amorphous InGaZnO4, Zn atom (bonded to 4 O at 1.92 to 2.02 Å), quenched structure 7, no defects; HSE06 on r²SCAN geometries (remark: such values missed their lab check; a learned potential made the glass; the sign means little, as η is near 1); C_Q(⁶⁷Zn) -26.8 MHz
amorphous phase of In-Ga-Zn-O with 1:1:2 cation stoichiometry, Zn atom (bonded to 4 O at 1.96 to 2.11 Å), quenched structure 6, no defects; r²SCAN with semicore states (remark: such values missed their lab check; a learned potential made the glass); C_Q(⁶⁷Zn) 27.6 MHz
amorphous ternary oxide containing indium and zinc in a mole ratio of 1 to 3, Zn atom (bonded to 4 O at 1.95 to 2.05 Å) (the lower in coupling of 2 such), quenched structure 4, no defects; r2SCAN (remark: such values missed their lab check; a learned potential made the glass); C_Q(⁶⁷Zn) 12.0 MHz; asymmetry parameter η of the electric field gradient tensor 0.85
amorphous phase of In-Ga-Zn-O with 1:3:6 cation stoichiometry, Zn atom (bonded to 4 O; to 5 O without the defect; 3.62 Å from the defect) at an O vacancy holding two H (charge +2; as one H on metal and a hydroxyl; the missing O was bonded to 1 In, 1 Ga and 2 Zn; nearest metals Ga at 1.9 Å, Zn at 2.0 Å, Zn at 2.2 Å, In at 3.1 Å and Ga at 3.5 Å); r2SCAN (remark: such values missed their lab check; a learned potential made the glass; the sign means little, as η is near 1); C_Q(⁶⁷Zn) 18.3 MHz; asymmetry parameter η of the electric field gradient tensor 0.95
amorphous phase of In-Ga-Zn-O with 2:1:1 cation stoichiometry, Zn atom (bonded to 4 O; to 5 O without the defect; 2.55 Å from the defect) at an O vacancy (charge 0; the missing O was bonded to 1 In, 1 Ga and 1 Zn; nearest metals Ga at 1.5 Å, In at 1.9 Å, Zn at 2.5 Å, Ga at 3.4 Å and Zn at 3.5 Å); r2SCAN (remark: such values missed their lab check; a learned potential made the glass); C_Q(⁶⁷Zn) 30.8 MHz; asymmetry parameter η of the electric field gradient tensor 0.43
amorphous phase of In-Ga-Zn-O with 3:1:1 cation stoichiometry, Zn atom (bonded to 4 O at 1.92 to 2.00 Å), quenched structure 2, no defects; HSE06 on r²SCAN geometries (remark: such values missed their lab check; a learned potential made the glass); C_Q(⁶⁷Zn) -16.1 MHz